Computed values

- NiAl (nickel monoaluminide) in Pm-3m, #221, W dopant on an Al site (W(Al)): r²SCAN (remark: not checked against measurements) defect formation energy of dissolved W, chemical potentials fixed by bulk W and bulk Al 2.48 eV
- TiSi₂ (titanium disilicide) in Fddd, #70, Fe dopant on a Ti site (Fe(Ti)), element-rich limits at μi = μi(pure element) or where a vacancy formation energy reaches zero, other compounds neglected: PBEsol on r2SCAN geometries (remark: not checked against measurements) defect formation energy of dissolved Fe, Ti-rich chemical potentials, bulk Fe reference 1.37 eV, defect formation energy of dissolved Fe, Si-rich chemical potentials, bulk Fe reference -0.64 eV
- a-SiCN:H (21 at.% H, Si₄₆N₃₂C₂₆H₂₈), one Ar atom, most favorable site in one cell, center to nearest glass atom 2.22 Å before insertion, shortest contact after insertion 2.26 Å for Ar–H: PBE0-D3(BJ) on r2SCAN+rVV10 geometries (remark: not checked against measurements; the glass is a bond-switching model) solution energy (relative to the free gas, negative if bound) 0.11 eV
- single In interstitial in low-density amorphous SiO₂, in charge state +2, EF = (E_VBM + E_CBM)/2, averaged over the most favourable site per cell: PBEsol on r2SCAN geometries (remark: not checked against measurements; the glass is a bond-switching model) heat of solution relative to bulk In 4.18 eV, formation energy with μ_In set to the energy of an isolated In atom 1.45 eV
- TiAl (titanium monoaluminide) in P4/mmm, #123, O interstitial (Oᵢ), most stable position, O coordination: 1 Al + 4 Ti, O precursor: H₂O, by-product: H₂: r²SCAN (remark: not checked against measurements; run without spin, though r2SCAN would give the crystal moments) solution energy without ZPE correction -1.17 eV, solution energy E_sol including zero-point energy -1.39 eV
- phosphorus-doped oxide (PSG) with 1 P per 8 Si (Si₃₂P₄O₇₄ cell), one He atom, most favorable site in one cell, center to nearest glass atom 2.95 Å before insertion, shortest contact after insertion 2.96 Å for He–O: PBE0-D3(BJ) on r2SCAN+rVV10 geometries (remark: not checked against measurements; the glass is a bond-switching model) solution energy (relative to the free gas, negative if bound) -0.05 eV
- Os (osmium) in P6₃/mmc, #194, substitutional Si impurity (Si(Os)): RPBE on r2SCAN geometries (remark: not checked against measurements) heat of solution of Si from bulk silicon 0.52 eV
- an extra In atom in amorphous Si2N2O, charge +3, Fermi level at mid-gap, mean over cells' lowest sites: DD-PBE0 on r2SCAN geometries (remark: not checked against measurements; a learned potential made the glass; the guest binds to a flaw of the glass in some cells) formation energy with μ_In set to the energy of an isolated In atom 2.74 eV
- single interstitial Mo atom in a-SiBCN:H with 8% H, in charge state +2, EF = (E_VBM + E_CBM)/2, averaged over the most favourable site per cell: r²SCAN (remark: not checked against measurements; the glass is a bond-switching model; charge or spin leaves the guest in some cells; the guest binds to a flaw of the glass in some cells; the glass settled further in some cells) heat of solution relative to bulk Mo 2.22 eV, formation energy with μ_Mo set to the energy of an isolated Mo atom -3.40 eV
- Ti₅Si₃ (pentatitanium trisilicide) in P6₃/mcm, #193, Na dopant on a Si site (Na(Si)): RPBE on r2SCAN geometries (remark: not checked against measurements) defect formation energy of dissolved Na, chemical potentials fixed by bulk Na and bulk Si 5.52 eV
- RuAl (ruthenium monoaluminide) in Pm-3m, #221, Ag dopant on an Al site (Ag(Al)): r²SCAN (remark: not checked against measurements) defect formation energy of dissolved Ag, chemical potentials fixed by bulk Ag and bulk Al 3.57 eV
- Ti₂CN in I4₁/amd, #141, Co dopant on a Ti site (Co(Ti)), ordered alloy: optB86b-vdW on r2SCAN geometries (remark: not checked against measurements) defect formation energy of dissolved Co, chemical potentials fixed by bulk Co and bulk Ti 4.58 eV
- one additional Ru atom in an amorphous borosilicate network with four B atoms per 15 Si atoms, total cell charge 0, mean over cells of the lowest-energy site: r²SCAN (remark: not checked against measurements; the glass is a bond-switching model) heat of solution relative to bulk Ru 5.05 eV, formation energy with μ_Ru set to the energy of an isolated Ru atom -1.22 eV
- CuAl2 in I4/mcm, Si on Cu's site, rich limits set by the pure elements or spontaneous vacancies, ignoring other compounds: r²SCAN (remark: not checked against measurements) defect formation energy of dissolved Si, Cu-rich chemical potentials, bulk Si reference 0.95 eV, defect formation energy of dissolved Si, Al-rich chemical potentials, bulk Si reference 0.47 eV
- IrSi in Pnma, interstitial C, most stable site, C next to 3 Ir and 2 Si, C taken from CH4 with release of H2: r²SCAN (remark: not checked against measurements) solution energy without ZPE correction 3.87 eV, solution energy E_sol including zero-point energy 3.31 eV
- Ru_i in amorphous TaB₂, largest interstitial voids as initial sites, relaxed, arithmetic mean over sites: PBEsol on r2SCAN geometries (remark: not checked against measurements; a learned potential made the glass) heat of solution relative to bulk Ru -0.03 eV
- CoSi₂ (cobalt disilicide) in Fm-3m, #225, Ge interstitial (Geᵢ): PBEsol on r2SCAN geometries (remark: not checked against measurements; a lower, disordered structure isn't counted; it pushes an atom of Co off its site) heat of solution of Ge from bulk germanium 1.80 eV
- amorphous Si2N2O, one H2 molecule, at one cell's lowest site, centred 3.18 Å from the nearest atom of the undisturbed glass, closest contact H to O 2.82 Å: r2SCAN on r2SCAN+rVV10 geometries (remark: not checked against measurements; a learned potential made the glass) solution energy (relative to the free gas, negative if bound) -0.07 eV
- Mo (molybdenum) in Im-3m, #229, C interstitial (Cᵢ), energetically favored site, carbon surrounded by 6 Mo, supplied by CH₄ decomposition giving off H₂: PBEsol on rescaled r2SCAN geometries (remark: the same calculation in r2SCAN missed its lab check on heats of solution) solution energy without ZPE correction 2.62 eV, solution energy with zero-point vibrational energy (ZPVE) evaluated at the r2SCAN level 2.09 eV
- Ru_i in amorphous ZrO₂, in charge state +2, EF = (E_VBM + E_CBM)/2, averaged over the most favourable site per cell: r²SCAN (remark: not checked against measurements; a learned potential made the glass) heat of solution relative to bulk Ru 1.57 eV, formation energy with μ_Ru set to the energy of an isolated Ru atom -4.70 eV
- Y_i in amorphous WN, largest interstitial voids as initial sites, relaxed, arithmetic mean over sites: PBEsol on r2SCAN geometries (remark: not checked against measurements; a learned potential made the glass; the glass settled further at some sites) heat of solution relative to bulk Y -3.12 eV
- TiN in Fm-3m, O trapped at a vacancy of Ti, O next to 3 Ti and 4 N, including the vacancy's formation, O taken from H2O with release of H2, removed Ti referred to the pure element: PBEsol on rescaled r2SCAN geometries (remark: not checked against measurements) solution energy without ZPE correction 7.64 eV, solution energy with zero-point vibrational energy (ZPVE) evaluated at the r2SCAN level 7.45 eV
- ZrN (zirconium(III) nitride) in Fm-3m, #225, one H atom captured by the N monovacancy, H coordination: 6 Zr, incl. E_f(V_N) vs. elemental N, H source: H₂ gas: RPBE on rescaled r2SCAN geometries (remark: not checked against measurements) solution energy without ZPE correction 2.29 eV, solution energy with zero-point vibrational energy (ZPVE) evaluated at the r2SCAN level 2.30 eV
- Ti₂AlN in P6₃/mmc, #194, Mo dopant on a Ti site (Mo(Ti)): PBEsol on r2SCAN geometries (remark: not checked against measurements) defect formation energy of dissolved Mo, chemical potentials fixed by bulk Mo and bulk Ti 1.56 eV